Computed values

Formula  Symmetry  System  Theory  Remark  Result  lab value
AgBSeS  Cc, No. 9  -  HSE06 hybrid DFT  -  theoretical bandgap 2.7 eV  -
LiVF3  R3c  -  r2SCAN+U  -  MFP above which phonons contribute half of κ_L at 300 K from the Boltzmann transport equation with r²SCAN+U 11.1 nm; r2SCAN+U BTE 4ph share of heat-carrying phonon scattering at T = 300 K 25.1 %  -
Mn₁₃Fe₁₁O₃₂  P1̄, No. 2  -  r2SCAN+U  -  mass density 4.90 g cm⁻³; energy relative to the most stable decomposition products 12 meV/atom  -
Al₂Te₅  C2/m, No. 12  -  r2SCAN with independent particles and HSE06's gap, where absorption reaches 1 per μm  by direct transitions alone, 0.49 eV above the indirect gap  absorption onset (α = 1 μm⁻¹) 1.85 eV  -
Pd₃Te₂  Cmcm, No. 63  -  Ziman's formula (on r2SCAN's electron-phonon coupling, with PBEsol's spin-orbit correction)  -  (1/ρ)(dρ/dT) of the phonon-limited resistivity at 300 K in r2SCAN with any SOC correction 0.342 % per K  -
BaMg3Hg2  C2/m  -  r2SCAN meta-GGA  -  mass density 6.20 g cm⁻³; energy relative to the most stable decomposition products 11 meV/atom; cohesive energy E_c 1.69 eV per atom; D(E_F) 0.57 per eV per atom  -
Pr3Cu4Si4  Immm  (411) surface  r2SCAN meta-GGA  -  electron work function 3.6 eV  -
YSbTe  Pnma, No. 62  -  r2SCAN+rVV10  -  E_f -1.3 eV per atom  -
Y₂SiTe  R3̄m, No. 166  -  r2SCAN+rVV10  -  magnetic moment 0.0 μ_B/atom  -
calcium uranate  R3̄m, No. 166  -  an independent-particle absorption spectrum (r2SCAN, shifted to HSE06's gap)  -  theoretical maximum solar cell efficiency for a film 50 nm thick 0.0 %; theoretical absorption onset relative to the band gap 0.33 eV  -
Rb₂V₃O₈  P4bm, No. 100  -  r2SCAN+U, with HSE06's ε∞  -  ω_max(Γ) with LO–TO splitting 1050 cm-1  -
LaOsGe₃  I4mm, No. 107  -  r2SCAN meta-GGA  -  volume per atom 20 A^3/atom  -
Sr₃CdO₄  R3̄c, No. 167  -  r2SCAN meta-GGA  -  rigidity modulus 36 GPa; Young's modulus of elasticity 95 GPa  -
K₂P₂S₆  Immm, No. 71  -  HSE06 hybrid DFT  -  theoretical bandgap 2.6 eV  -
CaF2-type nickel disilicide  -  -  r2SCAN meta-GGA  -  mass density 4.89 g cm⁻³; energy relative to the most stable decomposition products -30 meV/atom; cohesive energy E_c 5.01 eV per atom; D(E_F) 0.27 per eV per atom  density 4.84 g/cm³ (C1 (CaF2 type))
SrPtAs  P2₁3, No. 198  (502)-oriented surface  r2SCAN+rVV10  perhaps lowered by a distortion  surface energy γ 0.9 J/m²  -
LaThN2  R-3m  -  r2SCAN meta-GGA  -  width of the transparency window above the lowest plasmon 0.51 eV; energy width of the hyperbolic regime 0.00 eV; chroma in the L*a*b* color space 30; L* 34; redness (a*) 19; yellowness (b*) -24  -
Zn2PN3  Cmc21  -  an optimally tuned hybrid (PBE-based, with a spin-orbit correction)  -  theoretical lowest direct band gap minus fundamental band gap from the optimally tuned hybrid 0.80 eV  -
CaAg₃Ga₂  Cmmm, No. 65  -  r2SCAN meta-GGA  -  mass density 7.15 g cm⁻³; energy relative to the most stable decomposition products 49 meV/atom; cohesive energy E_c 2.98 eV per atom; D(E_F) 0.33 per eV per atom  -
germanium(IV) sulfide  I4̄2d, No. 122  -  Boltzmann equation in the hybrid HSE06  -  off-diagonal fraction κ_OD/κ_L at 300 K from phonon Boltzmann transport at the HSE06 level 1.06 %; HSE06 anisotropy ratio (max/min) of the lattice thermal conductivity at 300 K 1.24; HSE06 lattice thermal conductivity along the least conductive direction at 300 K 7.21 W/m-K; mean relative phonon linewidth at 300 K (HSE06) 0.6 %; average lattice thermal conductivity at 300 K from the Boltzmann transport equation (HSE06) 7.79 W/m-K  -
RbSF5  Pnma  -  DD-r2SCANH with spin-orbit coupling  -  energy by which the lowest direct gap exceeds the band gap with the DD-r2SCANH functional 0.00 eV  -
alpha-BaCu₂S₂  -  ion: Cu, by: vacancy, directions: 1  a search for hops corrected in HSE06 (with a learned potential, which alone relaxed some or all structures)  -  E_m(V_Cu) along the lowest-barrier path (HSE06) 0.26 eV  -
Sr₃Sc(BO₃)₃  R3̄, No. 148  (112̄0)-oriented surface  r2SCAN meta-GGA  -  valence band maximum below the vacuum level 3.9 eV  -
Cu3HfTe4  Pmc21  -  rev-vdW-DF2  -  energy relative to the most stable decomposition products 66 meV/atom; D(E_F) 0.30 per eV per atom  -